Computed values

According to HSE06, a (100)-oriented surface of Ag3 P1 Se4 (Pmn21, orthorhombic) (7.8 Å thick film) has an electron affinity χ of 3.6 eV.
According to HSE06, the (100) surface of BaMgAsF (P4/nmm) (8.7 Å film) has an electron affinity χ of 2.2 eV.